Q: What does DD-RSH-CAM give for a rhodium atom occupying an aluminum lattice site (Rh_{Al}) in ordered Ga₀.₇₅Al₀.₂₅P in P4̄3m (an ordered alloy)?
A: The distance from the Rh atom to its nearest neighbour, P (charge +2) is 2.25 Å, the displacement of the Rh atom from the lattice site (charge +2) is 0.02 Å, the distance from the Rh atom to its nearest neighbour, P (charge +1) is 2.27 Å, the displacement of the Rh atom from the lattice site (charge +1) is 0.10 Å, the distance from the Rh atom to its nearest neighbour, P (charge -1) is 2.34 Å and the displacement of the Rh atom from the lattice site (charge -1) is 0.00 Å.